Calculated properties

When the reaction Ru(dmbd)(CO)3* → Ru(dmbd)(CO)2* + CO* on Ru(0001) precovered with 10.1 H per nm² (1.59 nm² cell, dmbd: 2,3-dimethylbutadiene) is calculated with r²SCAN+rVV10//rev-vdW-DF2 (remark: the same calculation in rev-vdW-DF2 missed its lab check on clean surfaces' barriers; a ligand is bound by another atom than usual; the search may have missed a lower arrangement of the layer), the activation barrier from the adsorbed reactant is 0.10 eV.